First-principles data

otherwise H-saturated Si(001)(2×1) containing rebonded SB steps, reaction Ge2H6(g) → Ge2H5* + H* (dissociative adsorption) at two neighbouring rebonded atoms at a step's foot (bare Si and bare Si), lateral cell area of 4.73 nm²
functional: transition-state theory on r²SCAN+rVV10
remark: this method missed its lab check on barriers; the saddle may be that of another motion
base-10 logarithm of the rate constant (s⁻¹) at 800 °C, with the adsorbed state as the initial state: 12.0
base-10 logarithm of the rate constant (s⁻¹) at 1000 °C, with the adsorbed state as the initial state: 12.0